We ran r2SCAN on r2SCAN+rVV10 geometries on a Mo atom (in Cl4Mo; bonded to 4 Cl, and to 3 Ru of the surface) of reacted MoCl5 (split into Cl4Mo (on Ru) and Cl (on Ru)) on O(2×2)/Ru(0001) surface with hcp-site O at 1/4 ML coverage (0.99 nm⁻² coverage) (remark: other products may be lower) and found that its ground-state q_Bader(Mo) is 1.48 e, its net Bader charge of the core-ionized molybdenum atom, core-hole charge included is 1.05 e and its ΔN_Bader of the adsorbate (core-hole state minus ground state, overestimates charge transfer) is 1.25. When (Mg, W)-codoped w-AlN with Mg on 37.5% and W on 12.5% of cation sites (zero stress, one Al24Mg18W6N48 special quasirandom structure (SQS)) is calculated with r2SCAN (remark: not checked against measurements), the unit-cell parameter a is 3.272 Å and the c-axis length is 5.018 Å.